Simulation summary

formula, case, method, remark, result
Si, "Al interstitial defect (Al_i), defect charge +2, spin moment 1 μ_B, phonon-electron scattering not included", PBEsol (partly with r²SCAN force constants) + T-matrix and Boltzmann transport, the same calculation in r2SCAN missed its lab check on dopants that give free carriers; leaves out scattering by the defect's spin or reorientation, "phonon thermal conductivity at 300 K and a defect density of 1 × 10¹⁷ cm⁻³ 131 W/m-K; phonon thermal conductivity at 300 K and a defect density of 1 × 10¹⁸ cm⁻³ 130 W/m-K; κ_ph (T = 300 K, n_def = 1 × 10¹⁹ cm⁻³) 123 W/m-K; lattice contribution to the thermal conductivity at 300 K with 1 × 10²⁰ defects per cm³ 92.3 W/m-K; κ_ph (T = 300 K, n_def = 1 × 10²¹ cm⁻³) 47.3 W/m-K"
a shorted capacitor of polar (Pca21) ZrO2 (001) between Mo(110) electrodes, "8 cation planes thick, bcc Mo strained to fit the film, abrupt single-domain model, polarization counted from cubic fluorite, with 1/2 O removed and 1/2 F added for each outermost cation at its top interface, polarized toward the top interface, planes counted from the interface that the polarization points away from", r²SCAN+rVV10, not checked against measurements, Bader charge averaged over the cations in cation plane 1 2.46 e; Bader charge averaged over the cations in cation plane 2 2.68 e; Bader charge averaged over the cations in cation plane 3 2.68 e; Bader charge averaged over the cations in cation plane 4 2.68 e; Bader charge averaged over the cations in cation plane 5 2.68 e; Bader charge averaged over the cations in cation plane 6 2.68 e